With LAK on r2SCAN geometries, we obtain for an O atom (bonded to 3 In and 1 Zn; 2.59 Å from the defect) at an O vacancy holding two H (charge +2; as one H on metal and a hydroxyl; the missing O was bonded to 4 In; nearest metals In at 2.3 Å, In at 2.3 Å, In at 2.3 Å, In at 2.6 Å and Ga at 3.6 Å) in amorphous InGaZnO4 of low density (5.53 g/cm³) (remark: such values missed their lab check; a learned potential made the glass) an electric quadrupole coupling constant C_Q of the O-17 nucleus of -2.09 MHz.
Calculations on an O atom (bonded to 3 In and 1 Ga; 3.01 Å from the defect) at interstitial H (charge +1; as a hydroxyl; nearest metals Ga at 2.4 Å, In at 2.6 Å, In at 2.6 Å, In at 2.9 Å and In at 3.2 Å) in amorphous In-Ga-O with In:Ga = 1:1 with HSE06 on r2SCAN geometries (remark: such values missed their lab check; a learned potential made the glass) yield an electric quadrupole coupling constant C_Q of the O-17 nucleus of -2.77 MHz.
Calculations on an O atom (bonded to 1 In, 1 Ga and 1 Zn at 1.85 to 2.14 Å) in amorphous In-Ga-Zn oxide (In:Ga:Zn = 4:2:3) (defect-free, quenched sample 4) with r2SCAN meta-GGA (remark: such values missed their lab check; a learned potential made the glass) yield an electric quadrupole coupling constant C_Q of the O-17 nucleus of 5.05 MHz and an electric-field-gradient (EFG) asymmetry η of 0.65.
With r2SCAN meta-GGA, we obtain for an O atom (bonded to 3 In and 1 Zn; 2.80 Å from the defect) at an O vacancy (charge +2; the missing O was bonded to 2 In and 1 Zn; nearest metals Zn at 2.1 Å, In at 2.2 Å, In at 2.3 Å, In at 3.3 Å and Zn at 3.5 Å) in non-crystalline In–Ga–Zn oxide with [In]:[Ga]:[Zn] = 2:1:3 (remark: such values missed their lab check; a learned potential made the glass) an electric quadrupole coupling constant C_Q of the O-17 nucleus of 1.76 MHz and an electric-field-gradient (EFG) asymmetry η of 0.71.
Calculations on an O atom (bonded to 3 In; 3.21 Å from the defect) at an O vacancy holding one H (charge +1; as H on metal; the missing O was bonded to 2 In and 1 Ga; nearest metals Ga at 2.0 Å, In at 2.4 Å, In at 2.7 Å, In at 3.1 Å and In at 3.3 Å) in non-crystalline In–Ga–Zn oxide with [In]:[Ga]:[Zn] = 10:1:1 with r2SCAN meta-GGA (remark: such values missed their lab check; a learned potential made the glass) yield an electric quadrupole coupling constant C_Q of the O-17 nucleus of 3.73 MHz and an electric-field-gradient (EFG) asymmetry η of 0.75.
With LAK on r2SCAN geometries, we obtain for an O atom (bonded to 3 In and 1 Zn; to 4 In without the defect; 3.85 Å from the defect) at interstitial H (charge +1; as a hydroxyl; nearest metals Ga at 2.4 Å, In at 2.5 Å, Zn at 2.6 Å, In at 2.6 Å and Zn at 3.0 Å) in non-crystalline In–Ga–Zn oxide with [In]:[Ga]:[Zn] = 2:1:1 (remark: such values missed their lab check; a learned potential made the glass) an electric quadrupole coupling constant C_Q of the O-17 nucleus of -3.57 MHz.
With r2SCAN with semicore states, we obtain for an O atom (bonded to 2 In and 1 Ga at 1.92 to 2.07 Å) in non-crystalline In–Ga–Zn oxide with [In]:[Ga]:[Zn] = 4:1:1 (pristine structure from quench run 4) (remark: such values missed their lab check; a learned potential made the glass) an electric quadrupole coupling constant C_Q of the O-17 nucleus of 4.44 MHz.
With r2SCAN meta-GGA, we obtain for an O atom (bonded to 2 In and 2 Zn; 3.55 Å from the defect) at interstitial H (charge -1; as H on metal; nearest metals Zn at 1.7 Å, Zn at 1.8 Å, Zn at 1.9 Å, In at 3.3 Å and In at 3.3 Å) in non-crystalline In–Ga–Zn oxide with [In]:[Ga]:[Zn] = 5:1:3 (remark: such values missed their lab check; a learned potential made the glass; usually not the lowest form at this charge) an electric quadrupole coupling constant C_Q of the O-17 nucleus of 2.26 MHz and an electric-field-gradient (EFG) asymmetry η of 0.41.
Calculations on an O atom (bonded to 3 Ga at 1.84 to 2.01 Å) (the higher in coupling of 2 such) in Ga2O3 in the amorphous phase (pristine structure from quench run 3) with HSE06 on r2SCAN geometries (remark: such values missed their lab check; a learned potential made the glass) yield an electric quadrupole coupling constant C_Q of the O-17 nucleus of 6.24 MHz.
With r2SCAN meta-GGA, we obtain for an O atom (bonded to 2 In, 1 Ga and 1 Zn; 3.37 Å from the defect) at an O vacancy holding two H (charge +2; as one H on metal and a hydroxyl; the missing O was bonded to 2 In and 2 Zn; nearest metals Zn at 1.8 Å, In at 2.1 Å, In at 2.4 Å, Zn at 3.0 Å and Ga at 3.4 Å) in non-crystalline In–Ga–Zn oxide with [In]:[Ga]:[Zn] = 1:1:2 (remark: such values missed their lab check; a learned potential made the glass; the sign means little, as η is near 1) an electric quadrupole coupling constant C_Q of the O-17 nucleus of -2.01 MHz and an electric-field-gradient (EFG) asymmetry η of 0.90.
Calculations on an O atom (bonded to 1 In, 1 Ga and 1 Zn at 1.80 to 2.11 Å) in amorphous In-Ga-Zn oxide (In:Ga:Zn = 1:3:2) (defect-free, quenched sample 3) with LAK on r2SCAN geometries (remark: such values missed their lab check; a learned potential made the glass) yield an electric quadrupole coupling constant C_Q of the O-17 nucleus of 4.78 MHz.
With HSE06 on r2SCAN geometries, we obtain for an O atom (bonded to 2 In and 1 Zn; 2.93 Å from the defect) at interstitial H (charge -1; as H on metal; nearest metals Zn at 1.7 Å, In at 1.9 Å, In at 2.8 Å, Zn at 3.0 Å and Zn at 3.2 Å) in non-crystalline In–Ga–Zn oxide with [In]:[Ga]:[Zn] = 3:1:2 (remark: such values missed their lab check; a learned potential made the glass; usually not the lowest form at this charge; includes a lasting rearrangement of the glass) an electric quadrupole coupling constant C_Q of the O-17 nucleus of 4.39 MHz.
With HSE06 on r2SCAN geometries, we obtain for an O atom (bonded to 1 In and 3 Zn; 3.94 Å from the defect) at interstitial H (charge +1; as a hydroxyl; nearest metals Zn at 2.5 Å, In at 2.6 Å, In at 2.7 Å, In at 3.1 Å and Ga at 3.2 Å) in non-crystalline In–Ga–Zn oxide with [In]:[Ga]:[Zn] = 5:1:6 (remark: such values missed their lab check; a learned potential made the glass) an electric quadrupole coupling constant C_Q of the O-17 nucleus of 2.33 MHz.
With LAK on r2SCAN geometries, we obtain for an O atom (bonded to 1 In, 1 Ga and 1 Zn; 2.94 Å from the defect) at an O vacancy holding one H (charge +1; as H on metal; the missing O was bonded to 1 Ga and 2 Zn; nearest metals Zn at 1.9 Å, Ga at 1.9 Å, Zn at 2.3 Å, Zn at 3.5 Å and In at 3.6 Å) in non-crystalline In–Ga–Zn oxide with [In]:[Ga]:[Zn] = 1:1:4 (remark: such values missed their lab check; a learned potential made the glass) an electric quadrupole coupling constant C_Q of the O-17 nucleus of -4.00 MHz.
With LAK on r2SCAN geometries, we obtain for an O atom (bonded to 3 In; 2.42 Å from the defect) at interstitial H (charge -1; as H on metal; nearest metals In at 1.9 Å, In at 1.9 Å, In at 2.6 Å, In at 2.6 Å and In at 3.8 Å) in In2O3 in the amorphous phase (remark: such values missed their lab check; a learned potential made the glass; usually not the lowest form at this charge) an electric quadrupole coupling constant C_Q of the O-17 nucleus of 3.98 MHz.
Calculations on an O atom (bonded to 1 In and 3 Zn; 3.43 Å from the defect) at interstitial H (charge -1; as H on metal; nearest metals Zn at 1.6 Å, Zn at 1.7 Å, Zn at 2.7 Å, Zn at 2.8 Å and In at 2.8 Å) in amorphous In-Zn-O with In:Zn = 1:5 with r2SCAN meta-GGA (remark: such values missed their lab check; a learned potential made the glass; usually not the lowest form at this charge) yield an electric quadrupole coupling constant C_Q of the O-17 nucleus of 2.98 MHz and an electric-field-gradient (EFG) asymmetry η of 0.79.
With r2SCAN meta-GGA, we obtain for an O atom (bonded to 2 In, 1 Ga and 1 Zn; 2.79 Å from the defect) at interstitial H (charge -1; as H on metal; nearest metals Ga at 1.6 Å, In at 2.5 Å, Zn at 3.3 Å, Zn at 3.3 Å and In at 3.3 Å) in non-crystalline In–Ga–Zn oxide with [In]:[Ga]:[Zn] = 2:2:1 (remark: such values missed their lab check; a learned potential made the glass; usually not the lowest form at this charge) an electric quadrupole coupling constant C_Q of the O-17 nucleus of 3.17 MHz and an electric-field-gradient (EFG) asymmetry η of 0.18.
With LAK on r2SCAN geometries, we obtain for an O atom (bonded to 3 In; 3.84 Å from the defect) at interstitial H (charge -1; as H on metal; nearest metals Zn at 1.7 Å, In at 1.8 Å, Zn at 2.5 Å, In at 2.8 Å and Zn at 3.3 Å) in amorphous In-Zn-O with In:Zn = 1:1 (remark: such values missed their lab check; a learned potential made the glass; usually not the lowest form at this charge) an electric quadrupole coupling constant C_Q of the O-17 nucleus of 5.20 MHz.
Calculations on an O atom (bonded to 2 In and 2 Zn; 3.35 Å from the defect) at an O vacancy holding one H (charge +1; as H on metal; the missing O was bonded to 1 In and 3 Zn; nearest metals Zn at 1.9 Å, In at 2.1 Å, Zn at 2.3 Å, Zn at 2.8 Å and Zn at 3.2 Å) in amorphous In-Zn oxide (In:Zn = 1:3) with HSE06 on r2SCAN geometries (remark: such values missed their lab check; a learned potential made the glass) yield an electric quadrupole coupling constant C_Q of the O-17 nucleus of 3.11 MHz.